| Crystal | Space group | Functional | ρ [g cm⁻³] | Nearest-neighbor distance averaged over all atoms [Å] | Lattice constant a [Å] | Average distance from the Rh site to its 8 nearest neighbors [Å] |
|---|---|---|---|---|---|---|
| AgCd₂Rh | Fm3̄m, no. 225 | DFT-PBE | 10.09 | 2.856 | 6.595 | 2.856 |